Simulation summary

At the HSE level, GdScCu4 in Pmma (1 + 1 superlattice) shows a density of states within about 0.4 eV of the Fermi level of 0.550 states/eV per atom, a spin polarisation near the Fermi level of 5.40 % and a largest spin moment on one atom of 7.183 μB.
According to r2SCAN+D3(BJ), tungsten disulfide (WS₂) in R-3m, rhombohedral has a density of states within about 0.4 eV of the Fermi level of 0.387 states/eV per atom.
According to LAK, zirconium niobium nitride (ZrNb₂N) in P4/nmm, tetragonal has a density of states within about 0.4 eV of the Fermi level of 0.763 states/eV per atom.
At the BEEF-vdW level, In₄SeS in R3m, rhombohedral (1:1 superlattice) shows a density of states within about 0.4 eV of the Fermi level of 0.323 states/eV per atom.
According to WC, Co₂La₂Si₃Ge₃ in Pmm2, orthorhombic (1:1 superlattice) has a density of states within about 0.4 eV of the Fermi level of 0.377 states/eV per atom.
At the r²SCAN level, intermetallic IrGa in Pnma, orthorhombic shows a density of states within about 0.4 eV of the Fermi level of 0.490 states/eV per atom.
According to r²SCAN, SrAgAu4 in P-6m2 has a density of states within about 0.4 eV of the Fermi level of 0.344 states/eV per atom.
At the WC level, HfNbCr4 in F-43m shows a density of states within about 0.4 eV of the Fermi level of 0.795 states/eV per atom.
According to HSE, intermetallic Ti₄CoCuAl₄ in P4mm, tetragonal (2:2 superlattice) has a density of states within about 0.4 eV of the Fermi level of 0.442 states/eV per atom.
According to LDA, intermetallic ZrNbGa in P4/nmm, tetragonal has a density of states within about 0.4 eV of the Fermi level of 0.839 states/eV per atom.
At the optB86b-vdW level, In2S in R-3m shows a density of states within about 0.4 eV of the Fermi level of 0.331 states/eV per atom.
According to GGA-PBEsol, Cu3Ni3Sn2 in P-3m1 (2 + 2 superlattice) has a density of states within about 0.4 eV of the Fermi level of 0.515 states/eV per atom.